First-principles data

crystal & symmetry & method & result \\
\hline
rhombohedral Br$_2$ClK & R$\bar{3}$m & AFQMC & cohesive energy 2.128 eV atom⁻¹ \\
NiAs-type scandium monotelluride & P6$_3$/mmc & GGA-PBEsol & computed VBM–CBM gap 0.00 eV \\